r²SCAN run on GaAs (F-43m) with Hg on 1.56% of the Ga sites (3.4×10²⁰ cm⁻³), periodic array of neutral dopants, at the undoped r2SCAN lattice, no spin-orbit coupling (remark: the same calculation in HSE06 missed its lab check) finished: calculated Eg(doped) − Eg(undoped), taken between host-like band edges = -0.082 eV
rev-vdW-DF2 run on dissociation of adsorbed CH3CH(CH3)OH into adsorbed CH3CH(CH2)OH and H on C2H5-precovered Ru(0001) (4.9 C2H5 per nm²), surface cell area 1.02 nm² (remark: this method missed its lab check on clean surfaces' barriers; the layer has a lower arrangement that the search missed; the search may have missed a lower arrangement of the layer; any barrier to entering the layer is left out) finished: saddle-point energy with respect to the gaseous reactant = 0.30 eV
RPBE//r2SCAN+rVV10 run on OH-functionalized amorphous SiO2 (4.1 groups/nm²), reaction O-H* + O-Zr(NEt2)3* → (O)2Zr(NEt2)2* + HNEt2 (later ligand exchange; following O-H* + Zr(NEt2)4 → O-Zr(NEt2)3* + HNEt2; the grafted Zr is bonded to one O of the surface), 1.45 nm² supercell (remark: r2SCAN+rVV10 missed its lab check on barriers; may be largely strain; one patch of a glass that a learned potential made) finished: reaction barrier = 0.17 eV, transition-state energy relative to the adsorbed products = 0.52 eV, overall barrier Eb (biggest climb from any state to a downstream state, up to and including desorption) = 0.17 eV
r2SCAN+rVV10 on rev-vdW-DF2 geometries run on bare Cu(100), ordered monolayer of the phosphonic acid C12H24F3O3P (R-PO(OH)2 → RPO3H* + ½ H2, R = 12,12,12-trifluorododecyl), 3.16 molecules per nm², 1 per cell (remark: not checked against measurements) finished: ΔE_rxn per molecule (vs uncoated surface + gas, negative if favourable) = -2.84 eV, work function of the bare surface = 4.66 eV
r2SCAN+rVV10 run on H-terminated Si(100)-(2×1) (one H per dimer atom), band of the C-H stretch of CH bonded to two C and Ru (5 modes per cell) at the reacting site after the step Si-H* + RuCp2 → Si-Ru(C5H5)* + CpH, cell area 1.2 nm² (remark: not checked against measurements; the product may have lower forms) finished: per-cell infrared absorption intensity for light polarized normal to the surface = 0.6 km/mol
r²SCAN run on amorphous indium-gallium oxide (1:5 In:Ga), O atom (bonded to 3 Ga; 3.39 Å from the defect) at interstitial H (charge -1; as a hydroxyl; nearest metals Ga at 2.2 Å, Ga at 2.4 Å, In at 2.7 Å, In at 3.0 Å and Ga at 3.2 Å) (remark: not checked against measurements; a learned potential made the glass; metals trap two of the electrons, and in HSE06 such forms are almost never as stable as charge +1; includes a lasting rearrangement of the glass; without the cell's charged background, about 0.2 eV higher per unit of positive charge; with the core hole its sign may differ) finished: initial-state O 1s core-level shift (CLS) from the mean O binding energy in the defect-free film = -0.47 eV, O 1s binding energy shift in the initial-state approximation, relative to the same atom without the defect = -0.48 eV
rev-vdW-DF2 run on Nb(110) (clean surface), ordered monolayer of the phosphonic acid C8H19O3P (R-PO(OH)2 → RPO3H* + ½ H2, R = octyl), 4.34 molecules/nm², 1 per cell finished: number of gauche torsions along the tails, Ng = 0 per cell, average number of bonds to the surface = 4 per molecule, mean O_ads–Nb_surf bond length = 2.32 angstrom
LAK on r2SCAN geometries run on 3C-SiC (F-43m) with S on 3.12% of the Si sites (1.5×10²¹ cm⁻³), periodic array of neutral dopants, at the undoped r2SCAN lattice, site symmetry 3m, no spin-orbit coupling (remark: not checked against measurements) finished: ratio of doped to pristine conduction band velocity where EF would lie with one electron per dopant, corrected for the array's zone folding = 0.75, unfolded conduction band (CB) weight at the Fermi level for an electron density equal to the dopant density = 52 %, site-projected CB weight on S (at the filling level for 1 electron/dopant) = 16 %, fraction of the conduction band on the replaced host atom prior to doping, at the filling level for one electron per dopant = 2.3 %
r2SCAN+rVV10//rev-vdW-DF2 run on SiHCl2 adsorbed on Si-terminated Mo3Si(110) precovered with 3.0 CO per nm², 1.35 nm² cell (remark: the same calculation in rev-vdW-DF2 missed its lab check on clean surfaces) finished: formation energy referenced to gas-phase HCl, SiH4 and H2 = -2.87 eV, adsorption energy difference from the bare surface (positive if weaker) = 0.03 eV
harmonic transition-state theory on RPBE//rev-vdW-DF2 run on the reaction (CH3)2NNH2* → CH3N(CH2)NH2* + H* on Co(0001) finished: 200 °C forward rate constant, log10(k/s⁻¹) = 3.6, 300 °C forward rate constant, log10(k/s⁻¹) = 5.1, 400 °C forward rate constant, log10(k/s⁻¹) = 6.3, log₁₀(k_−1/s⁻¹), reverse step, per site with θ = 1 for each reacting adsorbate, T = 300 °C = 5.6, log10 of the reactive sticking coefficient at 300 °C = -12.4
r²SCAN run on AlSb (F-43m) with a substitutional zinc concentration of 1.1×10²¹ cm⁻³ (6.25% of the aluminum sublattice), uncharged dopants in a regular array, lattice held at its r2SCAN+rVV10 size and shape before doping, -43m symmetry at the dopant (remark: not checked against measurements) finished: mean bond distance between the zinc atom and its first neighbours = 2.628 angstrom, off-centre displacement of zinc = 0.00 angstrom, ⟨dNN⟩ of the replaced atom in the pure host = 2.667 angstrom
RPBE//rev-vdW-DF2 run on formation of SiH3* and H* from SiH4* on the Ni/Si-terminated NiSi(111) slab with PF3 preadsorbed at a surface density of 2.6 nm⁻², surface cell area 1.16 nm² (remark: the clean surface's value is doubtful) finished: ΔETS relative to the clean surface (gas-phase reference for both) = 0.24 eV
PBEsol on HSE06 geometries run on AlN, defect pair of a S-on-N substitution and a Zr-on-Al substitution, charge 0, spin 1, about C3v symmetry, nucleus: Al with 3 N at 1.85 to 1.87 Å and 1 S at 2.19 Å, 3.77 Å from the atom with the most spin, mean of 3 alike (remark: the isotropic part lacks core polarization) finished: isotropic hyperfine parameter a for ²⁷Al = 18.0 MHz, ²⁷Al dipolar hyperfine coupling b (A∥ = a_iso + 2b) = 1.45 MHz
RPBE on r2SCAN+rVV10 geometries run on ferroelectric o-phase (Pca21) Hf0.5Zr0.5O2 (001) layer between two grounded Ti-terminated TiN (111) contacts, 8 cation planes (ordered alloy), rock-salt TiN under strain to fit the film, abrupt single-domain interfaces, polarization taken relative to cubic fluorite, top interface missing 1/2 O per outermost cation, polarized away from the top interface (remark: not checked against measurements; the film became distorted at an interface) finished: E⊥ in the film (normal to the film plane, negative if opposing P) = -3.6 MV/cm
r2SCAN+rVV10 run on polar o-ZrO2 with 12.5% of the cations replaced by Sc and 3.12% of the O sites left vacant as compensation, (001) film, 0% epitaxial strain, one Zr28Sc4O62 SQS supercell (remark: not checked against measurements) finished: tr(ε^S)/3 (static, relative) = 31.2, out-of-plane static dielectric constant at fixed strain = 45.3, mean high-frequency relative permittivity = 4.94, low-frequency dielectric constant along [100], the long axis, at constant strain = 21.3, low-frequency dielectric constant along [010], clamped cell = 26.9, static dielectric constant parallel to the polarization axis c at constant strain = 45.3
r2SCAN+rVV10//rev-vdW-DF2 run on the reaction Ni(tmeda)Cl2* + AlH(CH3)2* → Ni(tmeda)Cl* + AlH(CH3)2Cl* on Al-terminated Ni2Al3(10-11), tmeda: tetramethylethylenediamine (remark: the same calculation in rev-vdW-DF2 missed its lab check; a lower path, on which other bonds change too, may exist; a much lower path may exist) finished: activation barrier with respect to the separately adsorbed reactants = 1.24 eV
PBEsol on r2SCAN geometries run on Al in Fm-3m, Ru diffusing by the vacancy mechanism, on the Al sublattice, in a pair with one Al vacancy (remark: the same calculation in r2SCAN missed its lab check on differences between solutes) finished: Q with thermal equilibrium vacancies = 2.68 eV, extrinsic diffusion activation energy (fixed vacancy concentration) = 1.99 eV
rev-vdW-DF2 run on solid Pb(C14H24P)2 (C14H24P has SMILES Cc1c(C(C)(C)C)[p-]c(C(C)(C)C)c1C), molecular solid, P21/c, 4 f.u. per primitive cell finished: ⟨Pb–P⟩ = 2.870 angstrom, nearest H–H distance between neighbouring molecules = 2.10 angstrom, nearest C–C distance between neighbouring molecules = 3.31 angstrom, nearest C–H distance between neighboring molecules = 2.76 angstrom
GGA-PBEsol run on pristine (010) face of beta-Ga2O3, band of the antisymmetric C-H stretch of CH3 bonded to N (mixed with the C-H stretch of CH3 bonded to Si; the lower in wavenumber of 2 such; 2 modes per cell) at the reacting site after the step SiMe3(NMe2) → SiMe3* + NMe2*, cell area 1.4 nm² (remark: the product may have lower forms) finished: mean length of the bonds involved in the stretch = 1.105 angstrom
RPBE-D3//r2SCAN+rVV10 run on MoO2Cl2 adsorbed on GaN(0001), with three F for every four top Ga atoms, coverage 0.95 per nm², intact (remark: not checked against measurements; the slab has an unscreened polarization field; a bond of the surface opens) finished: adsorption energy E_ads (negative = exothermic) = -1.60 eV
HISS run on an O vacancy with added H near the interface of amorphous SiO2 on amorphous InGaZnO4, 3.1 Å into the amorphous InGaZnO4 from interface 2 (remark: one site in one model; a lower structure may be missing; the passivant doesn't stay bonded at the defect; an unsure charge correction; its depth differs with its charge; not checked against measurements) finished: dissociation energy for release of a free H atom, EF = E_VBM of a-InGaZnO4 = 5.62 eV, binding energy Eb referenced to an isolated H atom, positive for a bound state, for the Fermi level at the middle of the amorphous InGaZnO4 band gap = 3.84 eV
r²SCAN run on amorphous gallium-zinc oxide (1:5 Ga:Zn), O atom (of a hydroxyl; neighbours Zn at 1.95 Å (which has 4 O), Zn at 2.03 Å (4 O); H at 0.967 Å; 0.97 Å from the defect) at interstitial H (charge -1; as a hydroxyl; nearest metals Zn at 2.5 Å, Zn at 2.5 Å, Zn at 3.3 Å, Zn at 3.4 Å and Zn at 3.6 Å) (remark: not checked against measurements; a learned potential made the glass; it may ionize in a larger cell; metals trap two of the electrons, and in HSE06 such forms are almost never as stable as charge +1; without the cell's charged background, about 0.2 eV higher per unit of positive charge; with the core hole its sign may differ) finished: initial-state O 1s core-level shift (CLS) from the mean O binding energy in the defect-free film = 0.00 eV, O 1s binding energy shift in the initial-state approximation, relative to the same atom without the defect = 0.24 eV
HSE06 on r2SCAN geometries run on amorphous 3:2:1 indium-gallium-zinc oxide, Ga atom (bonded to 4 O; 3.87 Å from the defect) at interstitial H (charge -1; as a hydroxyl; nearest metals Ga at 2.4 Å, In at 2.5 Å, In at 2.8 Å, In at 3.0 Å and In at 3.6 Å) (remark: such values missed their lab check; a learned potential made the glass; it may ionize in a larger cell; metals trap two of the electrons, and in HSE06 such forms are almost never as stable as charge +1) finished: NQCC C_Q for Ga-71 = 15.6 MHz
HSE run on interstitial C near the interface of nitrided SiO2 on 4H-SiC(11-20), 0.9 Å into the 4H-SiC from interface 2, bonded to 1 O at charge +2, bonded to 1 N + 3 Si at charge -2 (remark: one site in one model; not converged with the cell's size; its depth differs with its charge; this method missed its lab check) finished: thermodynamic transition level ε(+2/+1) relative to the 4H-SiC valence band maximum = 0.42 eV, depth of the +2/+1 charge transition level below the conduction band edge of 4H-SiC = 2.72 eV, (+2/+1) charge transition level above the VBM of amorphous SiO2 = 3.01 eV, CTL (+2/+1) depth below the a-SiO2 CBM = 4.46 eV
HSE06-D3(BJ)//r2SCAN+rVV10 with a ωB97M-V cluster correction run on β-Si3N4(10-10) with NH2 and NH coverages of 4.5 and 4.5 nm⁻², etch step (*N)3Si(NH2) + HCl(g) → (*N)3SiCl + NH3(g) (HCl replacing NH2), 1.32 nm² surface cell (remark: r2SCAN+rVV10 missed its lab check on barriers; a higher saddle may lie on the way; a lower path may exist; a proton is already shared or passed in the adsorbed state; the saddle covers only a later part of the step) finished: E_act (adsorbed reactants → TS) = 1.38 eV
r2SCAN+rVV10 run on amorphous MgSiO3, reaction Si-O + H2 → Si-H + H-O of one molecule with one Si-O bond, at one 1.63 Å bond picked as typical, with the attacked Si bonded to 4 O, and the leaving O to 1 Si and 2 Mg at angles of 117° and 125° to the bond (remark: barely checked against measurements; a learned potential made the glass; other bonds change too; probably about 0.2 eV too low, to judge by coupled cluster on molecules; the search is unsure in glasses with a metal; the highest of 3 saddles; includes the molecule's move from another atom, where it may react more easily; a higher saddle may lie on the way) finished: reaction barrier measured from the molecule's most stable state beside the bond = 2.09 eV
LAK with a full core hole on r2SCAN geometries run on amorphous indium-gallium oxide (1:1 In:Ga), O atom (neighbours Ga at 1.91 Å (which has 5 O), In at 2.09 Å (6 O), In at 2.11 Å (5 O)), defect-free, melt-quenched sample 5, broadened by 1 eV, energy scale aligned to the experimental peak of ZnO (remark: not checked against measurements; a learned potential made the glass) finished: oxygen K-edge photoabsorption cross section at peak 1 of 2 = 1.03 Mb, O K-edge XANES peak height (absolute cross section, 2nd of 2 peaks) = 0.88 Mb
r2SCAN+rVV10 run on polar orthorhombic (Pca21) ZrO2 with Al on 6.25% of the cation sites and W on 3.12% of the cation sites, stress-free, one quasi-random Zr29Al2WO64 cell, uniform polarization reversal with the polar and spacer layers swapping roles finished: average anion displacement relative to the cations = 0.435 angstrom, effective charge per anion over the polarisation reversal path = -1.94 e
r2SCAN+rVV10 run on CaMgSi2O6 in non-crystalline form, reaction Ca-O + NH3 → Ca-NH2 + H-O of one molecule with one Ca-O bond, for one 2.38 Å bond chosen for a low-energy transition state, attacked Ca bonded to 5 O, leaving O bonded to 1 Si and 3 Ca at 112°, 118° and 136° to that bond (remark: not checked against measurements; a learned potential made the glass; other bonds change too; the search is unsure in glasses with a metal) finished: pre-reactive complex energy relative to the separated reactants (free molecule and empty glass) = -0.03 eV
r²SCAN run on O vacancy with added N near the amorphous Al2O3/amorphous InGaZnO4 interface, distance from interface 1 into the amorphous Al2O3: 0.6 Å (remark: one site in one model; a metastable level in HSE06; the defect moves or rebonds away from this site; includes a wider rearrangement of the stack; its depth differs with its charge; the same calculation in HSE06 missed its lab check) finished: (+3/+2) charge transition level above the VBM of amorphous InGaZnO4 = 0.79 eV
r2SCAN+rVV10 with HSE06 band edges run on rhombohedral Bi2Se3 in R-3m, interstitial Pd (remark: a lower state may be missing; a further charge may be stable; this method missed its lab check) finished: lowest stable charge state = 0.00 e
PBE0-D3(BJ)//ωB97X-D3(BJ) run on exit-channel complex of the gas-phase RuH2(PF3)4 + NH2 → RuH(PF3)4 + NH3 abstraction, multiplicity: doublet (remark: not checked against measurements) finished: relative enthalpy at 298 K (vs. separated reactants) = -152.8 kJ/mol